DFT results

Formula & Space group & Theory & Incompressibility [GPa] \\
\hline
RbY3HfZrO9 & P21/m & DFT-PBEsol & 127 \\
TlYS2 & R-3m & r²SCAN+rVV10 & 53 \\
B33 HfNi & - & DFT-r2SCAN & 162 \\
Ba8Pt3P & R-3m & r²SCAN+rVV10 & 16 \\
Li4MgPd4Cu & Cmmm & DFT-PBEsol & 56 \\
CoCu4Ge & P21/m & DFT-r2SCAN & 141 \\
FeCoGe2 & P21 & DFT-r2SCAN & 143 \\
Ca8Mg7Ge9O32 & P1 & DFT-r2SCAN & 100 \\
CeThO4 & P-3m1 & DFT-r2SCAN & 168 \\
CaPdO2 & P4/mmm & DFT-r2SCAN & 133 \\
Ag12Mo4O17 & R-3m & r²SCAN+U & 70 \\
Ru2Nb3O10 & P42/mnm & DFT-r2SCAN & 255 \\
CuGa2O3(OH) & Pmn21 & r²SCAN+D4 & 147 \\
Ca4Ni3O8(O2)2 & P-1 & r²SCAN+U+rVV10 & 103 \\
Nb15O37 & C2/m & DFT-r2SCAN & 167 \\
NdP2 & P21/c & DFT-r2SCAN & 82 \\